DFT results

HISS gives ilmenite-type ZnTiO$_3$ (biaxially strained by +1.2% in the (0001) plane) a theoretical direct gap E$_g$,dir of 5.531 eV. Experiment gives unstrained ZnTiO3 (R-3) a band gap of 3.1 eV.

DFT-HSE06 gives BaAu$_2$SiO$_3$Se [#1] a theoretical direct gap E$_g$,dir of 2.360 eV.

DFT-r2SCAN gives GaAl$_3$As$_3$Bi [#25] a theoretical direct gap E$_g$,dir of 0.822 eV.

DFT-HSE06 predicts that K$_2$HgSiSe$_4$ [#121] (uniaxially strained by +2.4% along [001]) has a theoretical direct gap E$_g$,dir of 2.663 eV.